Calculated properties

HSE predicts that Tc replacing Ga in zinc-blende GaP (F-43m, no. 216) (ground-state structure at each charge state q) (remark: it may have changed its form; not checked against measurements) has a ΔE$_{form}$ (+1% strain, uniaxial stress ∥ [110], q = -1, E$_F$ at VBM, most stable orientation) of -74 meV.